{"formula": "Cu2FeSiSe4", "sg": "Fmm2", "case": "substitutional Al on the Si site, 1 of 4 replaced", "xc": "BEEF-vdW", "remark": "doubtful", "M_tot per cell [Bohr magnetons]": 0.111, "largest local magnetic moment (spin contribution) [Bohr magnetons]": 3.154}
{"formula": "vanadyl difluoride", "sg": "Pnn2", "case": "substitutional Cl on the O site, 1 of 8 replaced", "xc": "r2SCAN+D3(BJ)-ATM", "M_tot per cell [Bohr magnetons]": 9, "largest local magnetic moment (spin contribution) [Bohr magnetons]": 1.429}
{"formula": "Pb2GeBr6", "sg": "P-31m", "case": "Sb substituting for Pb, 1 in 6", "xc": "rVV10", "remark": "doubtful: the cell's symmetry or starting geometry may have kept it from a lower structure", "M_tot per cell [Bohr magnetons]": 0.494, "largest local magnetic moment (spin contribution) [Bohr magnetons]": 0.167}
{"formula": "PtS2O8", "sg": "C2/m", "case": "substitutional Al on the Pt site, 1 of 4 replaced", "xc": "RS-DDH", "M_tot per cell [Bohr magnetons]": 1, "largest local magnetic moment (spin contribution) [Bohr magnetons]": 0.352}
{"formula": "InCuFe2Se4", "sg": "I-42m", "case": "neutral native In interstitial, periodic cell with 32 atoms", "xc": "SOGGA11", "remark": "doubtful", "M_tot per cell [Bohr magnetons]": 0.330, "largest local magnetic moment (spin contribution) [Bohr magnetons]": 2.963}
{"formula": "MoVTe4", "sg": "P-3m1", "case": "neutral Te monovacancy (site 2 of 4), periodic cell with 36 atoms", "xc": "r2SCAN+rVV10", "M_tot per cell [Bohr magnetons]": 8, "largest local magnetic moment (spin contribution) [Bohr magnetons]": 1.986}
{"formula": "ordered In0.5Al0.5N", "sg": "Pmn21", "case": "neutral native N interstitial, periodic cell with 32 atoms", "xc": "PBEsol", "M_tot per cell [Bohr magnetons]": 1, "largest local magnetic moment (spin contribution) [Bohr magnetons]": 0.296}
{"formula": "MgCd4Hg3S8", "sg": "P3m1", "case": "Sb substituting for Hg (site 3 of 3), 1 in 9", "xc": "AM05", "remark": "doubtful: the moment doesn't fit the electron count, so bands are partly filled on this k-mesh", "M_tot per cell [Bohr magnetons]": 0.556, "largest local magnetic moment (spin contribution) [Bohr magnetons]": 0.288}
{"formula": "CsCuSe4", "sg": "P212121", "case": "neutral Cu monovacancy, periodic cell with 48 atoms", "xc": "HSE06", "remark": "doubtful", "M_tot per cell [Bohr magnetons]": 0.999}
{"formula": "Cr2CoGaO6", "sg": "R3", "case": "Ni substituting for Co, 25% Ni", "xc": "PBEsol+U", "M_tot per cell [Bohr magnetons]": 25, "largest local magnetic moment (spin contribution) [Bohr magnetons]": 2.433}
{"formula": "NaAg3TiTe4", "sg": "P-43m", "case": "substitutional Hg on the Ag site, 1 of 12 replaced", "xc": "PBEsol", "M_tot per cell [Bohr magnetons]": 1, "largest local magnetic moment (spin contribution) [Bohr magnetons]": 0.362}
{"formula": "Ca2MgO3", "sg": "P-3m1", "case": "substitutional As on the O site (next to 3 Ca and 3 Mg), 1 of 12 replaced", "xc": "TASK", "M_tot per cell [Bohr magnetons]": 1, "largest local magnetic moment (spin contribution) [Bohr magnetons]": 0.360}
{"formula": "FrYO2", "sg": "P63/mmc", "case": "neutral native O interstitial, periodic cell with 32 atoms", "xc": "rVV10", "M_tot per cell [Bohr magnetons]": 1.995, "largest local magnetic moment (spin contribution) [Bohr magnetons]": 0.788}
{"formula": "Hf2ZrS4Se2", "sg": "P3m1", "case": "substitutional I on the Se site (next to 3 Hf), 1 of 8 replaced", "xc": "r2SCAN+rVV10", "remark": "doubtful", "M_tot per cell [Bohr magnetons]": 0.264, "largest local magnetic moment (spin contribution) [Bohr magnetons]": 0.031}
{"formula": "Cd5HgSeTe5", "sg": "P3m1", "case": "substitutional Sb on the Hg site, 1 of 4 replaced", "xc": "r2SCAN+D4", "remark": "doubtful: the moment doesn't fit the electron count, so bands are partly filled on this k-mesh", "M_tot per cell [Bohr magnetons]": 0.778, "largest local magnetic moment (spin contribution) [Bohr magnetons]": 0.323}
{"formula": "24R-carborundum", "case": "substitutional Be on the Si site (site 4 of 8), 12.5% Be substitution", "xc": "r2SCAN", "remark": "doubtful", "M_tot per cell [Bohr magnetons]": 0.464, "largest local magnetic moment (spin contribution) [Bohr magnetons]": 0.185}